Computed values

Formula & Space group & Method & 44 component of the elastic stiffness tensor in Voigt notation [GPa] & 55 component of the elastic stiffness tensor in Voigt notation [GPa] & 66 component of the elastic stiffness tensor in Voigt notation [GPa] \\
\hline
orthorhombic Cu2BaGe2O7 & Pnma, No. 62 & DFT-r2SCAN & 54.5 & 35.0 & 42.9 \\